DFT results

* Ni<sub>2</sub>Al<sub>3</sub> [P-3m1, #164], off-center F on the Al site, Al site, Wyckoff position 2d: RPBE (remark: not checked against measurements; a lower pair with a displaced host atom isn't counted; only metastable, as the same atoms are lower as a pair) relative formation energy of F (most stable site = 0) under extreme Ni-rich conditions, at which a native defect forms at no energy cost 1.89 eV